First-principles data

Compound & Case & Functional & Remark & Result \\
\hline
amorphous Ga-Zn-O with Ga:Zn = 1:2 & Ga atom (bonded to 4 O; 3.44 Å from the defect) at interstitial H (charge -1; as H on metal; nearest metals Zn at 1.6 Å, Zn at 1.7 Å, Zn at 2.9 Å, Ga at 3.0 Å and Zn at 3.2 Å) & DFT (r2SCAN) & such values missed their lab check; a learned potential made the glass; usually not the lowest form at this charge & quadrupole coupling C_Q of ⁷¹Ga 15.8 MHz; field-gradient asymmetry η 0.78 \\
low-density amorphous InGaZnO₄ (5.53 g/cm³) & Ga atom (bonded to 4 O; 3.18 Å from the defect) at an O vacancy holding one H (charge -1; as H on metal; the missing O was bonded to 2 In, 1 Ga and 1 Zn; nearest metals Zn at 1.9 Å, Ga at 2.0 Å, In at 2.6 Å, In at 2.8 Å and Ga at 3.2 Å) & LAK on r2SCAN geometries & such values missed their lab check; a learned potential made the glass; metals trap two of the electrons, and in HSE06 such forms are almost never as stable as charge +1 & quadrupole coupling C_Q of ⁷¹Ga -26.4 MHz \\
amorphous multicomponent oxide with In, Ga and Zn cations in a mole ratio of 1:3:2 & Ga atom (bonded to 4 O; to 6 O without the defect; 2.22 Å from the defect) at an O vacancy (charge 0; the missing O was bonded to 2 In, 1 Ga and 1 Zn; nearest metals In at 1.8 Å, In at 1.9 Å, Ga at 2.2 Å, Zn at 2.5 Å and Ga at 3.6 Å) & DFT (r2SCAN) & such values missed their lab check; a learned potential made the glass & quadrupole coupling C_Q of ⁷¹Ga 27.0 MHz; field-gradient asymmetry η 0.03 \\
am-Ga₂O₃ & Ga atom (bonded to 4 O; 3.80 Å from the defect) at an O vacancy (charge 0; the missing O was bonded to 2 Ga; nearest metals Ga at 1.3 Å, Ga at 1.6 Å, Ga at 3.0 Å, Ga at 3.5 Å and Ga at 3.7 Å) & LAK on r2SCAN geometries & such values missed their lab check; a learned potential made the glass; includes a lasting rearrangement of the glass; the sign means little, as η is near 1 & quadrupole coupling C_Q of ⁷¹Ga -20.2 MHz \\